DFT results

formula; space group; system; functional; electron affinity (EA) [eV]
Cd3STe2; P3m1; (11-20) surface, 4.4 Å film; WC; 3.25
(010)-oriented Cs2TeO2F4 surface; C2/m, No. 12; slab thickness = 12.5 Å; HSE12s; 2.11
(11-20)-oriented InSiO3 surface; P-31m, No. 162; slab thickness = 4.8 Å; HISS; 4.01
(010)-oriented Mg2SiO4 surface; Fddd, No. 70; slab thickness = 9.3 Å; DFT (PBEsol); 3.61